NbVAs in Pnma
functional: r2SCAN
V quadrupolar coupling magnitude: 3.15 MHz
V NQR frequency ν$_{NQR}$ (highest line): 0.642 MHz
V$_{zz}$ at the As nucleus: 4.35 ×10²¹ V/m²
EFG asymmetry parameter η at the As site: 0.40
As quadrupolar coupling magnitude: 32.7 MHz
As NQR frequency ν$_{NQR}$ (highest line): 16.8 MHz

LaInWO$_6$ in P$\bar{3}$1c
functional: r2SCAN
number of electrons in occupied 5d states per La atom: 1.0
occupied La 5d band centre relative to the VBM: -2.53 eV
number of electrons in occupied 4f states per La atom: 0.2
occupied La 4f band centre relative to the VBM: -1.45 eV
number of electrons in occupied 5s states per In atom: 0.5
occupied In 5s band centre relative to the VBM: -4.59 eV

SrMgPdCu in R3m
functional: r2SCAN
orbital-resolved DOS at E$_F$ for Sr 4d (eV⁻¹ per Sr atom): 0.50
orbital-resolved DOS at E$_F$ for Pd 4d (eV⁻¹ per Pd atom): 0.13
orbital-resolved DOS at E$_F$ for Cu 3d (eV⁻¹ per Cu atom): 0.057

Ag2Cr3NbS8 in P2/m
functional: r2SCAN
mean Bader effective charge Q$_B$ of Ag: 0.53 e
mean Bader effective charge Q$_B$ of Cr: 1.40 e
mean Bader effective charge Q$_B$ of Nb: 2.08 e
mean Bader effective charge Q$_B$ of S: -0.92 e

Mg$_3$Rh$_2$Cu in Cmmm
functional: r2SCAN
volume-normalised absorption cross-section of a small spherical particle in water over 400–700 nm: 22 μm²/μm³
volume-normalised absorption cross-section of a small spherical particle in water over 700–1350 nm: 4.5 μm²/μm³

Pd$_2$Pt$_5$Zn$_2$ in C2/m
functional: r2SCAN
ΔE$_f$: -0.31 eV per atom

Y2Zn2Sn in Cmmm
functional: r2SCAN
DOS at E$_F$: 0.67 per eV per atom

Co3Sn(PO4)4 in Pm
functional: r2SCAN+U shifted to the HSE06 gap
calculated absorption onset relative to the band gap: 0.11 eV
direct optical absorption onset E$_{onset}$ at 10 μm⁻¹: 2.29 eV
α$_{dir}$(589 nm): 0.35 per μm
η$_{max}$ of an ideal 0.5 μm thick solar cell (direct transitions only): 20.7 %

XeF$_2$ in I4/mmm
functional: r2SCAN+rVV10
nearest-neighbour Xe–F distance: 2.01 Å

LiNpTi$_2$O$_8$ in C2/m
functional: r2SCAN with spin–orbit coupling
valence-band spin splitting Δ$_v$: 0.00 meV
α (VB spin splitting): 0.00 eV Å
conduction band spin-splitting energy: 0.00 meV
spin-splitting coefficient α$_{CB}$: 0.00 eV Å

Rb2LaCeSe4 in P2/m
functional: r2SCAN+rVV10
energy above the hull (EAH): 0.0 meV per atom
cohesive energy: 4.68 eV per atom
ρ: 4.78 g/cm^3

ScMgIrPd in P4mm
functional: r2SCAN
interband ε$_2$ at 0.5 eV: 80
interband ε$_2$ at 0.75 eV: 106
interband ε$_2$ at 1 eV: 48
interband ε$_2$ at 1.25 eV: 37
interband ε$_2$ at 1.5 eV: 34
interband ε$_2$ at 2 eV: 15

Ni$_3$PdSe$_8$ in C2/m
functional: r2SCAN+rVV10
CIELAB lightness L*: 79
redness (a*): -2
CIE b*: 2
colour coordinate C* (CIELAB): 2

Zr$_4$CoPt in I422
functional: r2SCAN
density of states at the Fermi energy including spin-orbit interaction: 1.10 per eV per atom
cohesive energy with SOC: 5.84 eV per atom

SrCo$_2$F$_6$ in P$\bar{3}$1m
functional: r2SCAN+U
Curie–Weiss temperature: 18 K

Ti$_2$NiPtSn$_2$ in Pm
functional: r2SCAN shifted to the HSE06 gap
RI (long-wavelength limit): 4.43
electronic contribution to the dielectric constant: 19.6
RI at 589 nm: 5.73
Δn (long-wavelength limit): 0.054
birefringence (λ = 589 nm): 0.506
direct optical absorption onset E$_{onset}$ at 1 μm⁻¹: 1.31 eV

C$_{20}$H$_{22}$MnN$_{12}$O$_4$ in P$\bar{1}$
functional: r2SCAN+rVV10
magnetization M: 0.08 μ_B/atom

HfNb$_2$Mo in Immm
functional: r2SCAN
volume-normalised absorption cross-section of a small spherical particle in water over 400–700 nm: 12 μm²/μm³
volume-normalised absorption cross-section of a small spherical particle in water over 700–1350 nm: 4.6 μm²/μm³

C$_{10}$H$_{14}$N$_2$O$_4$ in P$\bar{1}$
functional: r2SCAN+rVV10
average atomic basin volume of carbon from Bader analysis: 8.2 Å^3
average atomic basin volume of hydrogen from Bader analysis: 4.8 Å^3
average atomic basin volume of oxygen from Bader analysis: 15.9 Å^3
average atomic basin volume of nitrogen from Bader analysis: 12.8 Å^3

TiPt$_3$Cu$_2$ in Cmmm
functional: r2SCAN
V$_{zz}$ at the Ti nucleus: 1.83 ×10²¹ V/m²
EFG asymmetry parameter η at the Ti site: 0.90
Ti quadrupolar coupling magnitude: 10.9 MHz
Ti NQR frequency ν$_{NQR}$ (highest line): 2.14 MHz
V$_{zz}$ at the Cu nucleus: -1.67 ×10²¹ V/m²
EFG asymmetry parameter η at the Cu site: 0.21

Nd2OsO5 in I4/m
functional: HSE06
remark: 4f moments left out
maximum magnitude of the atomic-sphere moment μ(Os): 0.65 μ_B

Rb$_2$TcI$_4$Br$_2$ in C2/m
functional: r2SCAN+rVV10
bulk modulus: 15 GPa

CoBO$_3$ in P$\bar{1}$
functional: r2SCAN+U shifted to the HSE06 gap
principal refractive index at 589 nm (axis inclined 13° to c): 1.81
n(589 nm) at 29° from the a axis: 1.92
refractive index n for 589 nm light polarised nearly perpendicular to (010): 2.31

Rh$_2$Ti$_4$S$_9$ in P$\bar{3}$c1
functional: r2SCAN
real part of the dielectric function at 633 nm: 0.91
ε″(633 nm): 12